Calculated properties

a (1 3 1)-oriented LaNiSi₂ surface (Cmcm) (spin-unpolarized) was studied in r²SCAN, where its vacuum work function equals 3.47 eV.
a (1 0 0)-oriented barium superoxide surface (C2/c) was studied in r²SCAN, where its vacuum work function equals 4.45 eV.